{"formula": "amorphous InGaZnO4 (cooled at 3 K/ps)", "case": "H atom (of a hydroxyl; nearest O at 0.968 and 2.64 Å; its O has Ga at 2.03 Å (which has 5 O), In at 2.26 Å (6 O), Zn at 2.38 Å (5 O)) at interstitial H (charge +1; as a hydroxyl; nearest metals Ga at 2.5 Å, Zn at 2.7 Å, Zn at 2.7 Å, In at 2.8 Å and Zn at 2.8 Å)", "xc": "DFT-r2SCAN", "remark": "such values missed their lab check, which had only other elements; a learned potential made the glass", "C_Q (e²qQ/h) of ²H [MHz]": 0.299, "asymmetry parameter of the nuclear quadrupole interaction": 0.02}